First-principles data

Crystal  System  Theory  Remark  Result
oxygen vacancy in amorphous In–Ga–O (In:Ga = 2:1)  -  HISS  a learned potential made the glass; not checked against measurements  standard deviation over sites of the lowest single-hop vacancy migration barrier, charge +2 0.43 eV
the gas-phase abstraction Ru(chd)(CO)3 + CH3 → Ru(cyclo[CH2CHCHCHCHCH])(CO)3 + CH4  chd: 1,3-cyclohexadiene  ωB97M-V//ωB97X-D3(BJ)  this method missed its lab check on transition metals' reaction enthalpies  reaction enthalpy ΔHr (298 K) -73.7 kJ mol⁻¹; ΔG of reaction at 100 °C and 1 bar -78.2 kJ mol⁻¹; ΔG of reaction at 200 °C and 1 bar -79.2 kJ mol⁻¹; ΔG of reaction at 300 °C and 1 bar -80.0 kJ mol⁻¹; ΔG of reaction at 400 °C and 1 bar -80.8 kJ mol⁻¹
the gas-phase reaction Hf(NMe2)3(OMe) → HfH(NMe2)3 + HCHO  -  PBE0-D3(BJ)  -  magnitude of the imaginary vibrational frequency at the first-order saddle point 207 cm-1; breaking C-H bond length in the transition state 2.474 Å; breaking Hf-O bond length in the transition state 2.609 Å; transition-state Hf-H bond length (bond being formed) 1.906 Å
outdiffusion of nitrogen at the IrSi(011) surface with Si termination  axes b < a < c, 1.3 N atoms/nm², from its most stable site up to 2.15 Å deep to that on the surface  r2SCAN+rVV10 on rescaled rev-vdW-DF2 geometries  not checked against measurements; a whole plane shifted sideways, so it may depend on the slab's size  overall activation energy (no ZPE) 0.85 eV